formula & symmetry & system & functional & DOS near E$_{F}$ (about ±0.2 eV) [states/eV per atom] & electron spin polarization in an energy window around E$_{F}$ [%] & largest atomic spin magnetic moment [μB] \\
\hline
Pt$_{4}$Ni$_{3}$Ga(1 0 0) surface & I4/mmm & 5.8 Å thick & PBEsol & 1.439 & -39.51 & 0.666 \\